Simulation summary

Zn3InSi (Pm) by DFT-r2SCAN => density 6.23 g/cm³, energy above competing phases 53 meV/atom, cohesive energy 2.25 eV/atom, states at Fermi level 0.29 per eV per atom
tetragonal intermetallic W$_2$FeSn (I4/mmm) by DFT-r2SCAN => net magnetic moment 0.00 μB/atom